Simulation summary

SCAN+rVV10 run on In8Te3Se4S (P3m1), Br substituting for Se (site 3 of 4), 1 in 12 (remark: doubtful: it includes the strain energy of another functional's geometry) finished: substitution energy = 0.69 eV
r²SCAN+SOC run on Sn2Pb4STe5 (P3m1, no. 156), I substituting for Te (site 3 of 5), 1 in 20 (remark: doubtful: it includes the strain energy of another functional's geometry) finished: substitution energy = -0.23 eV
r²SCAN+rVV10 run on ε-TaN (P-62m, no. 189), Ni substituting for Ta (6-fold site), 1 in 18 (remark: doubtful: it includes the strain energy of another functional's geometry) finished: substitution energy = 3.97 eV
r²SCAN+rVV10 run on Cu2Sb-type MnAlGe (P4/nmm), Ru substituting for Mn, 1 in 8 (remark: doubtful: it includes the strain energy of another functional's geometry) finished: substitution energy = -0.15 eV
r²SCAN+rVV10 run on Mn5B2Ge (Fmmm, no. 69), S substituting for B, 1 in 8 finished: substitution energy = 0.76 eV
PBEsol run on Cd2HgSe2Te (Imm2), S substituting for Te, 1 in 5 finished: substitution energy = -0.34 eV
mBEEF run on AlGa5InSb7 (Cm, no. 8), Sn substituting for Sb (site 4 of 7), 1 in 21 (remark: doubtful: it includes the strain energy of another functional's geometry) finished: substitution energy = 0.64 eV
r2SCAN run on Al2Ta3C (P4_132, no. 213), B substituting for C, 1 in 4 finished: substitution energy = 0.57 eV
PBEsol run on reidite (ZrSiO4) (I41/a), As substituting for Si, 1 in 4 finished: substitution energy = 6.25 eV
MACE-MPA-0+D3(BJ) (machine-learned potential) run on Hf4SSe3Te4 (Pm, no. 6), Ta substituting for Hf (site 3 of 4), 1 in 8 finished: substitution energy = 1.78 eV
optPBE-vdW run on Ge5Si (P31m), C substituting for Si, 1 in 6 finished: substitution energy = 1.77 eV
PBEsol run on AgBC4N4 (P-43m, no. 215), Pt substituting for B, 1 in 4 finished: substitution energy = 2.90 eV
HSE06 run on ScGaAlN3 (Cmc21), Mg substituting for Sc, 1 in 4 finished: substitution energy = 3.90 eV
HSE06 run on RhIr6Ti (Fm-3m, no. 225), Co substituting for Rh, 1 in 4 (remark: doubtful) finished: substitution energy = 0.21 eV
PET-OMat-S (machine-learned potential) run on La2CoPt3Ge4 (C222), Rh substituting for Pt (4-fold site), 1 in 9 finished: substitution energy = 0.18 eV
SevenNet-0 (machine-learned potential) run on ZnHgSeTe (P-4m2, no. 115), Au substituting for Zn (next to 4 Se), 1 in 8 finished: substitution energy = 1.20 eV
optB88-vdW run on fluorite-type Sn2Pt (Fm-3m, no. 225), Ta substituting for Sn, 1 in 16 (remark: doubtful) finished: substitution energy = 0.03 eV
HSE06+D3(BJ) run on Sb2S2Se (R3m, no. 160), O substituting for Se, 1 in 7 (remark: doubtful: it includes the strain energy of another functional's geometry) finished: substitution energy = -0.67 eV
rVV10 run on Al7Ag (Fm-3m, no. 225), Pd substituting for Ag, 1 in 4 finished: substitution energy = -1.58 eV
rMS-RPBEl run on PbSe2 (I4/mcm, no. 140), Mn substituting for Pb, 1 in 8 finished: substitution energy = 0.32 eV
HSE06 run on hexagonal YSi2, Sn substituting for Si, 1 in 16 (remark: doubtful: it includes the strain energy of another functional's geometry) finished: substitution energy = 1.06 eV
PBEsol run on Si2GeSn (P3m1, no. 156), Sb substituting for Sn (next to 3 Ge and 1 Si), 1 in 12 (remark: doubtful) finished: substitution energy = 0.39 eV
HSE06 run on Hg2AgBSe4 (I-4, no. 82), Au substituting for Ag, 1 in 4 (remark: doubtful: it includes the strain energy of another functional's geometry) finished: substitution energy = 0.60 eV
HSE06 run on Sn4Rh3 (R-3m, no. 166), Co substituting for Rh (next to 2 Rh and 6 Sn), 1 in 12 finished: substitution energy = 2.04 eV
MS-B86bl run on alpha-Li2O, Cr substituting for Li, 1 in 32 (remark: doubtful: it includes the strain energy of another functional's geometry) finished: substitution energy = 3.92 eV
r2SCAN run on In4P3Sb (P1, no. 1), Se substituting for Sb (site 1 of 2), 1 in 4 (remark: doubtful) finished: substitution energy = -0.46 eV
GAM run on Al4P2AsSb (Amm2, no. 38), Te substituting for As, 1 in 6 (remark: doubtful) finished: substitution energy = 1.13 eV
HSE06 run on OsTiSr2O6 (Fm-3m, no. 225), N substituting for O, 1 in 18 (remark: doubtful: the cell isn't fully relaxed) finished: substitution energy = 2.59 eV
optB86b-vdW run on AlAgY (P31m, no. 157), Pb substituting for Ag (next to 6 Al and 3 Y), 1 in 9 (remark: doubtful: it includes the strain energy of another functional's geometry) finished: substitution energy = 0.84 eV
PBEsol run on tetragonal HfSrO3, Br substituting for O (6-fold site), 1 in 18 finished: substitution energy = 6.72 eV
PBEsol run on Pd4MoW (P4/mmm, no. 123), Nb substituting for W, 1 in 9 (remark: doubtful) finished: substitution energy = -0.85 eV
r²SCAN+SOC run on Ba4P2S (I4_1/amd, no. 141), N substituting for P, 1 in 8 (remark: doubtful: it includes the strain energy of another functional's geometry) finished: substitution energy = 1.97 eV